{"formula": "cyclo[CH2CH2CH2CH2CH2CH2CHCH] adsorbed on θ-phase CuAl2(001) with Al termination", "xc": "detailed balance with unit sticking on optB88-vdW//rev-vdW-DF2", "remark": "the same calculation in rev-vdW-DF2 missed its lab check on binding energies", "log10 k_des (s⁻¹) at 200 °C": 4.7, "log10 k_des (s⁻¹) at 300 °C": 7.1, "log10 k_des (s⁻¹) at 400 °C": 8.7}
{"formula": "SiI3OCH(CH3)2* on Si-terminated C54-TiSi2(111)", "xc": "detailed balance with unit sticking on optB88-vdW//rev-vdW-DF2", "remark": "the same calculation in rev-vdW-DF2 missed its lab check on binding energies", "log10 k_des (s⁻¹) at 200 °C": 8.6, "log10 k_des (s⁻¹) at 300 °C": 10.2, "log10 k_des (s⁻¹) at 400 °C": 11.3}
{"formula": "surface-bound Al(CH3)ClI on aluminum-terminated Al3Ta(110)", "xc": "detailed balance with unit sticking on RPBE//rev-vdW-DF2", "remark": "the same calculation in rev-vdW-DF2 missed its lab check on binding energies", "log10 k_des (s⁻¹) at 200 °C": 5.9, "log10 k_des (s⁻¹) at 300 °C": 7.9, "log10 k_des (s⁻¹) at 400 °C": 9.3}
{"formula": "surface-bound Al(CH3CH(CH2)CH3)3 on NiAl (110), Al/Ni-terminated", "xc": "detailed balance with unit sticking on r²SCAN+rVV10//rev-vdW-DF2", "remark": "the same calculation in rev-vdW-DF2 missed its lab check on binding energies; some starts fell apart, so it may be short-lived", "log10 k_des (s⁻¹) at 200 °C": 4.4, "log10 k_des (s⁻¹) at 300 °C": 6.9, "log10 k_des (s⁻¹) at 400 °C": 8.6}
{"formula": "MoCp(CO)2(NO) adsorbed on Mo(110)", "xc": "detailed balance with unit sticking on r²SCAN+rVV10//rev-vdW-DF2", "remark": "the same calculation in rev-vdW-DF2 missed its lab check on binding energies; some starts fell apart, so it may be short-lived", "log10 k_des (s⁻¹) at 200 °C": -51.5, "log10 k_des (s⁻¹) at 300 °C": -38.9, "log10 k_des (s⁻¹) at 400 °C": -30.0}
{"formula": "RuCl3 on the Ru/Si-terminated CsCl-type RuSi(110) surface", "xc": "detailed balance with unit sticking on RPBE//rev-vdW-DF2", "remark": "the same calculation in rev-vdW-DF2 missed its lab check on binding energies", "log10 k_des (s⁻¹) at 200 °C": -9.5, "log10 k_des (s⁻¹) at 300 °C": -4.5, "log10 k_des (s⁻¹) at 400 °C": -1.0}
{"formula": "adsorbed BHCl2 on W(110)", "xc": "detailed balance with unit sticking on RPBE//rev-vdW-DF2", "remark": "the same calculation in rev-vdW-DF2 missed its lab check on binding energies", "log10 k_des (s⁻¹) at 200 °C": 1.9, "log10 k_des (s⁻¹) at 300 °C": 4.6, "log10 k_des (s⁻¹) at 400 °C": 6.4}
{"formula": "adsorbed CH2CO on Ru(0001)", "xc": "detailed balance with unit sticking on optB88-vdW//rev-vdW-DF2", "remark": "the same calculation in rev-vdW-DF2 missed its lab check on binding energies", "log10 k_des (s⁻¹) at 200 °C": -2.9, "log10 k_des (s⁻¹) at 300 °C": 0.7, "log10 k_des (s⁻¹) at 400 °C": 3.2}
{"formula": "surface-bound N2 on silicon-terminated CoSi2(111)", "xc": "detailed balance with unit sticking on optB88-vdW//rev-vdW-DF2", "remark": "the same calculation in rev-vdW-DF2 missed its lab check on binding energies", "log10 k_des (s⁻¹) at 200 °C": 12.0, "log10 k_des (s⁻¹) at 300 °C": 12.0, "log10 k_des (s⁻¹) at 400 °C": 12.1}
{"formula": "C2H4* on Al/Sc-terminated Al3Sc(111)", "xc": "detailed balance with unit sticking on optB88-vdW//rev-vdW-DF2", "remark": "the same calculation in rev-vdW-DF2 missed its lab check on binding energies", "log10 k_des (s⁻¹) at 200 °C": 6.8, "log10 k_des (s⁻¹) at 300 °C": 8.5, "log10 k_des (s⁻¹) at 400 °C": 9.7}
{"formula": "(CH3)2NNH2* on N/Ti-terminated TiN(100)", "xc": "detailed balance with unit sticking on r²SCAN+rVV10//rev-vdW-DF2", "remark": "the same calculation in rev-vdW-DF2 missed its lab check on binding energies", "log10 k_des (s⁻¹) at 200 °C": 4.9, "log10 k_des (s⁻¹) at 300 °C": 7.1, "log10 k_des (s⁻¹) at 400 °C": 8.6}
{"formula": "surface-bound NH3 on aluminum-terminated Al3Ti(110)", "xc": "detailed balance with unit sticking on optB88-vdW//rev-vdW-DF2", "remark": "the same calculation in rev-vdW-DF2 missed its lab check on binding energies", "log10 k_des (s⁻¹) at 200 °C": 7.0, "log10 k_des (s⁻¹) at 300 °C": 8.3, "log10 k_des (s⁻¹) at 400 °C": 9.2}